SOGGA predicts that the TaWC2(11-20) surface (#187) (4.4 Å film) has an E_vac − E_F of 4.28 eV.
DFT (PBEsol) predicts that the point defect Pb_{Ga} (site 2 of 2) in In2GeGa2Te5 (#8) (1 in 6) has a substitution energy of -0.02 eV.
hybrid DFT (HSE06) gives a neutral Ga-on-Sc antisite in ScV2Ga4 (I4/mmm) (28-atom cell, from the pure elements) (remark: doubtful: it includes the strain energy of another functional's geometry) a defect formation energy of 3.12 eV.
HISS predicts that the SrAg2Te2(001) surface (#15) (13.5 Å film) has a VBM depth below vacuum of 5.18 eV.
hybrid DFT (HSE06) gives Ba3Sr3TiO8 (#12) (remark: doubtful) a directionally averaged hole effective mass (harmonic mean) of 0.975 m_e.
r²SCAN+rVV10 gives the (110) surface of Ti2CrRh (P4/mmm) (10.6 Å film) a surface energy of 2.33 J/m^2.
DFT (PBEsol) gives the TiPd4(001) surface (#87) (3.8 Å film) a surface energy of 1.94 J/m^2.
GFN1-xTB (tight binding) predicts that SnGe3CSi7 (#8) has a calculated electronic band gap of 0.00 eV.
CAM-B3LYP gives a neutral Ga vacancy (site 2 of 2) in HgGa2Se3Te (P1) (35-atom cell) a calculated largest spacing between adjacent energy levels near the Fermi level of 3.572 eV, a calculated E_LUMO − E_HOMO of 3.572 eV, a total magnetic moment per cell of 1 Bohr magnetons and a largest local magnetic moment (spin contribution) of 0.337 Bohr magnetons.
DFT (PBEsol) predicts that the point defect Sn_{Mg} in BaMg2Ge2 (#139) (1 in 10) has a substitution energy of 0.44 eV.
SevenNet-l3i5 (machine-learned potential) predicts that the neutral point defect O_{i} in YAuSi (#62) (24-atom cell, from the pure elements) (remark: doubtful: it relaxed to a cell whose proportions differ from the given one's by over 8%) has a defect formation energy of -3.08 eV.
DFT (PBEsol) predicts that V4Fe4Ir5 (#87) (remark: without LO-TO splitting) has a highest phonon wavenumber at q = 0 (without LO–TO splitting) of 320 1/cm.
DFT-LDA gives the point defect Ni_{Si} in B20 CoSi (1 in 16) (remark: doubtful: it includes the strain energy of another functional's geometry) a substitution energy of 2.11 eV.
DFT (r2SCAN) predicts that AlNbO4 (#3) has a lattice parameter a of 5.923 Å, a b-axis length of 5.332 Å, a lattice constant c of 9.629 Å and a β (conventional cell) of 93.21 degrees.
PET-OMat-S (machine-learned potential) predicts that the point defect Ni_{Pd} in Hf2PdCu2 (#127) (1 in 6) has a substitution energy of 1.00 eV.
DFT (r2SCAN) predicts that Pt3Ni5 (#123) has a mean atomic volume of 12.5 Å³ per atom.